BiSc4Te3 (Cmmm) / SOGGA11 / calculated electronic band gap 0.00 eV
SrBaGeS4 (P2_1/m) / SCAN+rVV10 / calculated electronic band gap 2.89 eV
Ag2CaSiSe4 (I222) / HSEsol / calculated electronic band gap 0.83 eV
Tl3AgNa2S6 (C2/m) / PBEsol / calculated electronic band gap 0.16 eV
CoCuS2 (R-3m) / HSE06 / calculated electronic band gap 1.32 eV
Sc8Te(10-10) surface (P-62m), 7.2 Å film / vdW-DF2 / calculated electronic band gap 0.00 eV
Cr2In4Se7S (Cm) / HSE06 / calculated electronic band gap 0.00 eV
Ga3NiMg2, (010) thin film, about 8 Å thick (on the ordered crystal's own axes) / HSE06 / calculated electronic band gap 0.00 eV
Pt2Ag (P-3m1), (0001) surface, 14.0 Å film / r2SCAN / calculated electronic band gap 0.00 eV
Y5RuCu4, (110) film, about 7 Å thick, with Pd for the outermost Cu / optPBE-vdW / calculated electronic band gap 0.00 eV
Zn3Mg6Sr2(10-10) surface (P-62m), 22.1 Å film / HSE06 / calculated electronic band gap 0.00 eV
IrLiCs2Br6 (P-3m1) / HSE06 / calculated electronic band gap 3.21 eV
Mn2NbHf(110) surface (Fm-3m), 6.5 Å film / HISS / calculated electronic band gap 0.00 eV
InZr3C (C2/m) / HSE06 / calculated electronic band gap 0.00 eV
RuAsSe (P2_1/c) / HISS / calculated electronic band gap 1.44 eV
AlCr5(101) surface (P4/mmm), 10.9 Å film / PBEsol (remark: doubtful) / calculated electronic band gap 0.00 eV
Ni3K2Se4(010) surface (Fddd), 10.4 Å film / HISS / calculated electronic band gap 0.00 eV
CdSiAsP (I2_12_12_1) / PBEsol / calculated electronic band gap 1.12 eV
CaPdAuAl2 (Fmm2) / HSE12s+SOC / calculated electronic band gap 0.00 eV
AlZn2AgS4 (I-42m) / HSE06 / calculated electronic band gap 3.06 eV
Hf2MnRh (P4/mmm), (110) surface, 11.2 Å film / PBEsol / calculated electronic band gap 0.00 eV
GaB2P3(100) surface (Imm2), 8.4 Å film / HSE06 / calculated electronic band gap 1.39 eV
CdSbO2Cl(110) surface (P2_1/m), 9.9 Å film / r2SCAN / calculated electronic band gap 2.96 eV
Rh3Ta2(100) surface (Fdd2), 9.4 Å film / HSE06 / calculated electronic band gap 0.00 eV